Computed values

derived from a search for surface states (r2SCAN) run on willemite-type zinc orthogermanate (remark: may differ on a face or cut of like energy) finished: surface band gap as a percentage of the bulk gap at the semi-local level = 72 %
derived from a search for surface states (r2SCAN+rVV10) run on AgAl3As2Te2 (P-4m2) finished: surface band gap as a percentage of the bulk gap at the semi-local level = 100 %
derived from a search for surface states (r2SCAN) run on RuSbS (P2_1/c) (remark: may differ on a face or cut of like energy) finished: surface band gap as a percentage of the bulk gap at the semi-local level = 31 %
derived from a search for surface states (r2SCAN+rVV10) run on Cd3PCl3 (P-3m1) (remark: may differ on a face or cut of like energy) finished: surface band gap as a percentage of the bulk gap at the semi-local level = 68 %
derived from a search for surface states (r2SCAN) run on Ca4In6O13 (Iba2) (remark: may differ on a face or cut of like energy) finished: surface band gap as a percentage of the bulk gap at the semi-local level = 61 %
derived from a search for surface states (r2SCAN) run on chalcopyrite AgGaS2 (I-42d) (remark: may differ on a face or cut of like energy) finished: surface band gap as a percentage of the bulk gap at the semi-local level = 100 %
derived from a search for surface states (r2SCAN) run on cubic lead(II) titanate (Pm-3m) (remark: may differ on a face or cut of like energy; the crystal distorts in a learned potential) finished: surface band gap as a percentage of the bulk gap at the semi-local level = 100 %
derived from a search for surface states (r2SCAN+rVV10) run on AgAsO3 (R-3) (remark: may differ on a face or cut of like energy) finished: surface band gap as a percentage of the bulk gap at the semi-local level = 100 %
derived from a search for surface states (r2SCAN) run on TlCuHfSe3 (Cmcm) (remark: a narrow gap among heavy atoms, without spin-orbit coupling) finished: surface band gap as a percentage of the bulk gap at the semi-local level = 92 %
derived from a search for surface states (r2SCAN) run on pyrochlore samarium dititanate (remark: 4f levels left out) finished: surface band gap as a percentage of the bulk gap at the semi-local level = 91 %
derived from a search for surface states (r2SCAN) run on Mg2Ge3O8 (C2/m) finished: surface band gap as a percentage of the bulk gap at the semi-local level = 97 %
derived from a search for surface states (r2SCAN) run on Ruddlesden-Popper SrLa2Al2O7 (I4/mmm) finished: surface band gap as a percentage of the bulk gap at the semi-local level = 100 %
derived from a search for surface states (r2SCAN) run on PbBi12O20 (I23) (remark: may differ on a face or cut of like energy) finished: surface band gap as a percentage of the bulk gap at the semi-local level = 91 %
derived from a search for surface states (r2SCAN) run on AgCuAl2Te4 (I-4) (remark: may differ on a face or cut of like energy) finished: surface band gap as a percentage of the bulk gap at the semi-local level = 100 %
derived from a search for surface states (r2SCAN+rVV10) run on AgZn2GaSe4 (I-42m) (remark: may differ on a face or cut of like energy) finished: surface band gap as a percentage of the bulk gap at the semi-local level = 100 %
derived from a search for surface states (r2SCAN) run on lunar caustic (R-3c) (remark: may differ on a face or cut of like energy) finished: surface band gap as a percentage of the bulk gap at the semi-local level = 97 %
derived from a search for surface states (r2SCAN) run on ordered Ga0.875Al0.125As (F-43m) finished: surface band gap as a percentage of the bulk gap at the semi-local level = 100 %
derived from a search for surface states (r2SCAN) run on Cu2BeSiTe4 (I-4) (remark: may differ on a face or cut of like energy; a learned potential puts a cut that couldn't be used 0.05 J/m² lower) finished: surface band gap as a percentage of the bulk gap at the semi-local level = 0.00 %
derived from a search for surface states (r2SCAN+rVV10) run on LaGeS3 (P21/c) (remark: may differ on a face or cut of like energy) finished: surface band gap as a percentage of the bulk gap at the semi-local level = 100 %
derived from a search for surface states (r2SCAN) run on ZnAlAsSe (R3m) finished: surface band gap as a percentage of the bulk gap at the semi-local level = 100 %
derived from a search for surface states (r2SCAN+rVV10) run on ordered Mg0.6Hg0.4Se (I-4m2) finished: surface band gap as a percentage of the bulk gap at the semi-local level = 100 %
derived from a search for surface states (r2SCAN) run on Ta3O6N (Cm) finished: surface band gap as a percentage of the bulk gap at the semi-local level = 73 %
derived from a search for surface states (r2SCAN) run on La2Sn2O7 (Fd-3m) (remark: a learned potential puts a cut that couldn't be used 0.37 J/m² lower) finished: surface band gap as a percentage of the bulk gap at the semi-local level = 44 %
derived from a search for surface states (r2SCAN) run on Ba2SrUO6 (R-3) (remark: may differ on a face or cut of like energy) finished: surface band gap as a percentage of the bulk gap at the semi-local level = 78 %